Q: What does r²SCAN+rVV10 with HSE06 band edges give for F-43m GaAs(110) on P63/mmc WSe2(0001)?
A: The valence band lineup (GaAs measured from WSe2) is -0.0676 eV and the conduction band lineup (GaAs measured from WSe2) is -0.177 eV.

Task: estimate the r²SCAN+rVV10 result for GeF2(101) deposited on hexagonal MoTe2(0001).
Answer: interfacial work of separation 0.203 J/m², shortest distance across the interface 3.37 Å and interface dipole (ID) 0.0685 eV

Task: estimate the r²SCAN+rVV10 result for a vertical MoxW1−xTe2 (x = 0.75)/GaS heterostructure of monolayers.
Answer: interlayer binding energy per unit area 14.5 meV/Å^2, separation between the two sheets 3.73 Å and interfacial dipole shift 0.0407 eV

Task: estimate the r²SCAN+rVV10 with HSE06 band edges result for the RbLaO2(0001)/AlGaN2(110) [wurtzite (10-10)] heterojunction.
Answer: valence band lineup (RbLaO2 measured from AlGaN2) 2.88 eV and conduction band lineup (RbLaO2 measured from AlGaN2) 3.24 eV

Q: What does r²SCAN+rVV10 with HSE06 band edges give for the NdRhO3(001)/Si(100) heterojunction, lattice match 2 (remark: 4f levels left out)?
A: The valence band lineup (NdRhO3 measured from Si) is -0.912 eV and the conduction band lineup (NdRhO3 measured from Si) is 0.235 eV.

Q: What does r²SCAN+rVV10 give for the TiN(001)–HfO2(101) (tetragonal zirconia type) interface (remark: this method failed a lab check: a work of adhesion's change between two substrates)?
A: The interfacial work of separation is 1.61 J/m², the effective work of adhesion min(W_sep, 2γ_metal) is 1.61 J/m² and the Young's contact angle is 95.5 °.

Task: estimate the r²SCAN+rVV10 with HSE06 band edges result for the CoPt(101)/SnSe(100) (Pnma) contact (remark: this method failed a lab check: a barrier's change between two metals on one substrate).
Answer: ΦBn 0.142 eV and ΦBp 0.841 eV

Task: estimate the r²SCAN+rVV10 result for SrTiO3(100) deposited on rhombohedral MoS2(0001).
Answer: interfacial work of separation 0.513 J/m², shortest distance across the interface 2.85 Å and interface dipole (ID) 0.246 eV

Q: What does r²SCAN+rVV10 with HSE06 band edges give for the ZnSiN2(010)/Ca2Ge(001) heterojunction?
A: The valence band lineup (ZnSiN2 measured from Ca2Ge) is -2.68 eV and the conduction band lineup (ZnSiN2 measured from Ca2Ge) is 1.50 eV.

Q: What does r²SCAN+rVV10 give for LaSb(100) deposited on TaB2(0001)?
A: The interfacial work of separation is 2.38 J/m², the shortest distance across the interface is 2.82 Å and the contact potential is -1.14 eV.

Task: estimate the r²SCAN+rVV10 result for Fm-3m Rh(100) on F-43m TiCoSb(100) (remark: this method failed a lab check: work of separation).
Answer: interfacial work of separation 4.29 J/m²

Q: What does r²SCAN+rVV10 with HSE06 band edges give for the IrO2(101)/AlInAs2(100) [zincblende (110)] contact (remark: this method failed a lab check: a barrier's change between two metals on one substrate)?
A: The ΦBn is 0.881 eV and the ΦBp is 0.517 eV.